Computed values

Calculations on the gas-phase dissociative electron attachment e⁻ + MgCp(SiMe3) → Mg(SiMe3)⁻ + Cp with B2GP-PLYP-D3(BJ)//ωB97X-D3(BJ) (remark: not checked against measurements) yield an E$_{th}$ (thermochemical, 0 K) of 2.79 eV. Calculations on Ni ad-cluster of 3 atoms on Si(111) with full H termination, one H to each top Si atom (lowest-energy configuration found, surface reaction allowed) with r²SCAN+rVV10 (remark: this method missed its lab check; an atom lies within the surface; it reacts with the surface, and a lower structure may well be missing) yield a formation energy per metal atom (reference: bulk metal) of 0.72 eV.